DFT results

NdPd2O4 [I41/a]
functional: DFT-r2SCAN
reflectivity for light of wavelength 450 nm: 28 %
reflectivity for light of wavelength 550 nm: 21 %
reflectivity for light of wavelength 633 nm: 15 %
reflectivity for light of wavelength 650 nm: 14 %

ScW2Tc3 [P4/mmm, #123]
functional: DFT-r2SCAN
reflectivity for light of wavelength 450 nm: 63 %
reflectivity for light of wavelength 550 nm: 62 %
reflectivity for light of wavelength 633 nm: 65 %
reflectivity for light of wavelength 650 nm: 64 %

Sr2Rh4ZnAs3 [P-4m2, #115]
functional: DFT-r2SCAN
reflectivity for light of wavelength 450 nm: 51 %
reflectivity for light of wavelength 550 nm: 55 %
reflectivity for light of wavelength 633 nm: 51 %
reflectivity for light of wavelength 650 nm: 52 %

SrPt3P [Cmcm, #63]
functional: DFT-r2SCAN
reflectivity for light of wavelength 450 nm: 50 %
reflectivity for light of wavelength 550 nm: 51 %
reflectivity for light of wavelength 633 nm: 50 %
reflectivity for light of wavelength 650 nm: 50 %

CaAu2Al [Pnma]
functional: DFT-r2SCAN
reflectivity for light of wavelength 450 nm: 59 %
reflectivity for light of wavelength 550 nm: 58 %
reflectivity for light of wavelength 633 nm: 60 %
reflectivity for light of wavelength 650 nm: 61 %

La8Sb3Te4S [R-3m]
functional: r2SCAN+rVV10
reflectivity for light of wavelength 450 nm: 30 %
reflectivity for light of wavelength 550 nm: 27 %
reflectivity for light of wavelength 633 nm: 24 %
reflectivity for light of wavelength 650 nm: 23 %

RhPt3Sb4 [P2/m, #10]
functional: DFT-r2SCAN
reflectivity for light of wavelength 450 nm: 55 %
reflectivity for light of wavelength 550 nm: 62 %
reflectivity for light of wavelength 633 nm: 67 %
reflectivity for light of wavelength 650 nm: 68 %

Ta5Nb [Cmmm]
functional: DFT-r2SCAN
reflectivity for light of wavelength 450 nm: 44 %
reflectivity for light of wavelength 550 nm: 37 %
reflectivity for light of wavelength 633 nm: 53 %
reflectivity for light of wavelength 650 nm: 59 %

Sr2CaPd8Pt [R-3m, #166]
functional: DFT-r2SCAN
reflectivity for light of wavelength 450 nm: 52 %
reflectivity for light of wavelength 550 nm: 57 %
reflectivity for light of wavelength 633 nm: 59 %
reflectivity for light of wavelength 650 nm: 60 %

La3CoSb [Pm-3m]
functional: r2SCAN+rVV10
reflectivity for light of wavelength 450 nm: 44 %
reflectivity for light of wavelength 550 nm: 43 %
reflectivity for light of wavelength 633 nm: 38 %
reflectivity for light of wavelength 650 nm: 39 %

Mg3ZrIr4 [Im-3m, #229]
functional: DFT-r2SCAN
reflectivity for light of wavelength 450 nm: 53 %
reflectivity for light of wavelength 550 nm: 55 %
reflectivity for light of wavelength 633 nm: 51 %
reflectivity for light of wavelength 650 nm: 50 %

BaIr4Bi12 [Im-3, #204]
functional: r2SCAN+rVV10
reflectivity for light of wavelength 450 nm: 59 %
reflectivity for light of wavelength 550 nm: 59 %
reflectivity for light of wavelength 633 nm: 59 %
reflectivity for light of wavelength 650 nm: 58 %

Rh2SbTe3 [Pm, #6]
functional: DFT-r2SCAN
reflectivity for light of wavelength 450 nm: 52 %
reflectivity for light of wavelength 550 nm: 48 %
reflectivity for light of wavelength 633 nm: 47 %
reflectivity for light of wavelength 650 nm: 46 %

SrCaCuGeSi2 [Fmmm]
functional: DFT-r2SCAN
reflectivity for light of wavelength 450 nm: 46 %
reflectivity for light of wavelength 550 nm: 42 %
reflectivity for light of wavelength 633 nm: 40 %
reflectivity for light of wavelength 650 nm: 40 %

La2CoGa10 [I4/mmm, #139]
functional: DFT-r2SCAN
reflectivity for light of wavelength 450 nm: 54 %
reflectivity for light of wavelength 550 nm: 62 %
reflectivity for light of wavelength 633 nm: 65 %
reflectivity for light of wavelength 650 nm: 65 %

CaRuIr2Ga4 [R-3m, #166]
functional: DFT-r2SCAN
reflectivity for light of wavelength 450 nm: 49 %
reflectivity for light of wavelength 550 nm: 49 %
reflectivity for light of wavelength 633 nm: 52 %
reflectivity for light of wavelength 650 nm: 52 %

CuZn5 [Amm2, #38]
functional: DFT-r2SCAN
reflectivity for light of wavelength 450 nm: 75 %
reflectivity for light of wavelength 550 nm: 69 %
reflectivity for light of wavelength 633 nm: 67 %
reflectivity for light of wavelength 650 nm: 66 %

Y3IrPtAl2Sn2 [Amm2]
functional: DFT-r2SCAN
reflectivity for light of wavelength 450 nm: 43 %
reflectivity for light of wavelength 550 nm: 48 %
reflectivity for light of wavelength 633 nm: 47 %
reflectivity for light of wavelength 650 nm: 47 %

L11 PdAg [R-3m, #166]
functional: DFT-r2SCAN
reflectivity for light of wavelength 450 nm: 55 %
reflectivity for light of wavelength 550 nm: 56 %
reflectivity for light of wavelength 633 nm: 59 %
reflectivity for light of wavelength 650 nm: 60 %

CrCoH [Pmma, #51]
functional: DFT-r2SCAN
reflectivity for light of wavelength 450 nm: 61 %
reflectivity for light of wavelength 550 nm: 60 %
reflectivity for light of wavelength 633 nm: 60 %
reflectivity for light of wavelength 650 nm: 60 %

Zr2CrIn [P4/mmm]
functional: DFT-r2SCAN
reflectivity for light of wavelength 450 nm: 55 %
reflectivity for light of wavelength 550 nm: 55 %
reflectivity for light of wavelength 633 nm: 55 %
reflectivity for light of wavelength 650 nm: 55 %

Sr2AgAu3Sb4 [P-4m2, #115]
functional: r2SCAN+rVV10
reflectivity for light of wavelength 450 nm: 47 %
reflectivity for light of wavelength 550 nm: 46 %
reflectivity for light of wavelength 633 nm: 43 %
reflectivity for light of wavelength 650 nm: 43 %

TiVP [Pnma]
functional: DFT-r2SCAN
reflectivity for light of wavelength 450 nm: 51 %
reflectivity for light of wavelength 550 nm: 54 %
reflectivity for light of wavelength 633 nm: 57 %
reflectivity for light of wavelength 650 nm: 57 %

Sc6Ir5Ag [Immm, #71]
functional: DFT-r2SCAN
reflectivity for light of wavelength 450 nm: 33 %
reflectivity for light of wavelength 550 nm: 50 %
reflectivity for light of wavelength 633 nm: 59 %
reflectivity for light of wavelength 650 nm: 61 %

SrPdSb2 [Cmcm, #63]
functional: r2SCAN+rVV10
reflectivity for light of wavelength 450 nm: 37 %
reflectivity for light of wavelength 550 nm: 46 %
reflectivity for light of wavelength 633 nm: 52 %
reflectivity for light of wavelength 650 nm: 52 %

Ba2Pd4AuIn3 [P-4m2, #115]
functional: DFT-r2SCAN
reflectivity for light of wavelength 450 nm: 46 %
reflectivity for light of wavelength 550 nm: 52 %
reflectivity for light of wavelength 633 nm: 64 %
reflectivity for light of wavelength 650 nm: 63 %

Mg4Pt7Si6 [Im-3m, #229]
functional: DFT-r2SCAN
reflectivity for light of wavelength 450 nm: 53 %
reflectivity for light of wavelength 550 nm: 52 %
reflectivity for light of wavelength 633 nm: 55 %
reflectivity for light of wavelength 650 nm: 56 %

Y3Rh9Sn3B2 [P-62m, #189]
functional: DFT-r2SCAN
reflectivity for light of wavelength 450 nm: 49 %
reflectivity for light of wavelength 550 nm: 50 %
reflectivity for light of wavelength 633 nm: 53 %
reflectivity for light of wavelength 650 nm: 53 %

Y3Hf3CoTe2 [P-62m]
functional: DFT-r2SCAN
reflectivity for light of wavelength 450 nm: 39 %
reflectivity for light of wavelength 550 nm: 45 %
reflectivity for light of wavelength 633 nm: 44 %
reflectivity for light of wavelength 650 nm: 42 %

Zr2AlSi2 [C2/c, #15]
functional: DFT-r2SCAN
reflectivity for light of wavelength 450 nm: 49 %
reflectivity for light of wavelength 550 nm: 49 %
reflectivity for light of wavelength 633 nm: 50 %
reflectivity for light of wavelength 650 nm: 51 %

Y2AlSi2 [Immm, #71]
functional: DFT-r2SCAN
reflectivity for light of wavelength 450 nm: 48 %
reflectivity for light of wavelength 550 nm: 51 %
reflectivity for light of wavelength 633 nm: 51 %
reflectivity for light of wavelength 650 nm: 52 %

Sc2MgAl [Fm-3m, #225]
functional: DFT-r2SCAN
reflectivity for light of wavelength 450 nm: 53 %
reflectivity for light of wavelength 550 nm: 59 %
reflectivity for light of wavelength 633 nm: 57 %
reflectivity for light of wavelength 650 nm: 58 %